Calculated properties

Within r2SCAN+rVV10, the reaction Hf(OiPr)4 → C12H27HfO4* + H* (by C-H scission; Hf(OiPr)4 = tetraisopropoxohafnium) at a full inhibitor layer of aniline (bound by aniline → C6H6N* + ½ H2; 5.4 per nm²), less one molecule per cell, on bare Cu(111) (1.48 nm² cell) (remark: not checked against measurements) is found to have an energy of the transition state with respect to the separated reactants of 0.76 eV, an ETS − EIS, with the adsorbed state as initial state (IS) of 1.63 eV, a transition-state destabilization by the inhibitor (positive if raised), inhibited minus uninhibited surface at their respective best sites of 1.78 eV and a reaction energy with the products still adsorbed, referenced to the separated reactants of 0.17 eV.
The reaction Hf-O + NH3 → Hf-NH2 + H-O of one molecule with one Hf-O bond in HfO2 in non-crystalline form (at one 2.25 Å bond picked as typical, with the attacked Hf bonded to 6 O, and the leaving O to 3 Hf at angles of 106° and 140° to the bond) was studied in r2SCAN on r2SCAN+rVV10 geometries (remark: barely checked against measurements; a learned potential made the glass; other bonds change too; probably about 0.2 eV too low, to judge by coupled cluster on molecules; the search is unsure in glasses with a metal; the attacked bond doesn't fully break), where its transition state energy ETS (referenced to the free gas and pristine glass) equals 2.79 eV.
Within optB88-vdW//r2SCAN+rVV10, the reaction MoCp2H2 → MoH(C5H5)2* + H* (MoCp2H2 = bis(cyclopentadienyl)dihydridomolybdenum) at a full inhibitor layer of butanethiol (bound by BuSH → C4H9* + S* + ½ H2; 2.7 per nm²), less one molecule per cell, on W(110) (clean surface) (1.48 nm² cell) (remark: not checked against measurements; its electronic state is in doubt; the inhibitors move aside, over an unknown barrier) is found to have an energy of the transition state with respect to the separated reactants of -1.99 eV, an ETS − EIS, with the adsorbed state as initial state (IS) of 0.56 eV and a transition-state destabilization by the inhibitor (positive if raised), inhibited minus uninhibited surface at their respective best sites of 2.28 eV.
The reaction O-H* + Ru(EtCp)2 → O-Ru(EtCp)* + EtCpH (Ru(EtCp)2 = bis(ethylcyclopentadienyl)ruthenium) at a full inhibitor layer of benzotriazole (bound by benzotriazole + OH* → C6H4N3* + H2O; 2.1 per nm²), less one molecule per cell, on OH-terminated amorphous SiO2 (4.1 OH nm⁻²) (1.45 nm² cell) was studied in rev-vdW-DF2//r2SCAN+rVV10 (remark: not checked against measurements; one patch of a glass that a learned potential made; the reference layer relaxed to a lower form; the slab has a lower form), where its energy of the transition state with respect to the separated reactants equals 0.83 eV, its ETS − EIS, with the adsorbed state as initial state (IS) equals 1.64 eV, its reaction energy with the products still adsorbed, referenced to the separated reactants equals 0.23 eV and its net reaction energy with reactants and products at infinite separation equals 1.54 eV.
Within rev-vdW-DF2//r2SCAN+rVV10, the reaction Ru(dmbd)(CO)2* + H2 → Ru(dmbd)(CO)(H2)* + CO on β-Si3N4(0001) with 6.0 OH and 6.0 NH per nm², carrying the product of Ru(dmbd)(CO)3 → Ru(dmbd)(CO)2* + CO (1.50 nm² cell) (remark: not checked against measurements; the reference surface relaxed to a lower form; the slab has a lower form) is found to have an energy of the transition state with respect to the separated reactants of 1.59 eV, a maximum activation energy from any minimum along the reaction path of 1.73 eV, a reaction energy with the products still adsorbed, referenced to the separated reactants of 1.38 eV, a net reaction energy with reactants and products at infinite separation of 1.40 eV and an E_des of the gaseous product of 0.02 eV.
The reaction [C6H6N]* + Ru(tmm)(CO)3 → [C6H6N]Ru(tmm)(CO)2* + CO (Ru(tmm)(CO)3 = tricarbonyl(trimethylenemethane)ruthenium) at a full inhibitor layer of aniline (bound by aniline + OH* → C6H6N* + H2O; 4.5 per nm²) on OH-terminated amorphous Al2O3 (7.2 OH nm⁻²) (1.11 nm² cell) was studied in HSE06-D3(BJ)//r2SCAN+rVV10 (remark: not checked against measurements; from a constrained structure, not a true saddle; one patch of a glass that a learned potential made; the slab has a lower form), where its energy of the transition state with respect to the separated reactants equals 6.94 eV and its ETS − EIS, with the adsorbed state as initial state (IS) equals 7.44 eV.
The reaction MoO2Cl2 → MoO2Cl* + Cl* at a full inhibitor layer of trimethoxy(propyl)silane (bound by Si(nPr)(OMe)3 → SiC6H15O3* + ½ H2; 1.9 per nm²) on Ru(0001) (clean surface) (1.57 nm² cell) was studied in rev-vdW-DF2//r2SCAN+rVV10 (remark: not checked against measurements; the inhibitors move aside, over an unknown barrier; the top may be a constrained point on the way into the layer), where its energy of the transition state with respect to the separated reactants equals -0.13 eV.
The reaction O-H* + HfCl4 → O-HfCl3* + HCl at a full inhibitor layer of acetylacetone (enol) (bound by Hacac + OH* → C5H7O2* + H2O; 2.0 per nm²), less one molecule per cell, on OH-terminated amorphous TiO2 (4.1 OH nm⁻²) (1.46 nm² cell) was studied in r2SCAN+rVV10 (remark: not checked against measurements; one patch of a glass that a learned potential made), where its energy of the transition state with respect to the separated reactants equals -0.92 eV, its ETS − EIS, with the adsorbed state as initial state (IS) equals 0.77 eV, its transition-state destabilization by the inhibitor (positive if raised), inhibited minus uninhibited surface at their respective best sites equals 0.55 eV, its reaction energy with the products still adsorbed, referenced to the separated reactants equals -1.45 eV and its net reaction energy with reactants and products at infinite separation equals -1.01 eV.
The reaction Ru(PhEt)(Et-chd) → Ru(PhEt)* + Et-chd* (Ru(PhEt)(Et-chd) = (1-ethyl-1,4-cyclohexadiene)(ethylbenzene)ruthenium) at a full inhibitor layer of pyridine (bound by pyridine → C5H4N* + ½ H2; 4.5 per nm²), less one molecule per cell, on clean TiN(100) surface (1.78 nm² cell) was studied in optB88-vdW//r2SCAN+rVV10 (remark: not checked against measurements; from a constrained structure, not a true saddle), where its energy of the transition state with respect to the separated reactants equals 3.55 eV and its transition-state destabilization by the inhibitor (positive if raised), inhibited minus uninhibited surface at their respective best sites equals 3.57 eV.